compound, space group, system, theory, remark, "formation energy above that of the most favorable H site, at the Ni-rich extreme where the formation energy of a native defect falls to zero [eV]", "formation energy above that of the most favorable H site, at the Al-rich extreme where the formation energy of a native defect falls to zero [eV]", relative formation energy of H (most stable site = 0) at chemical potentials midway between the two limits [eV]
NiAl, Pm-3m, rearranged defect that began as H on Al's site, r2SCAN, not checked against measurements; a host atom left its site as it relaxed, 0.63, 2.03, 1.14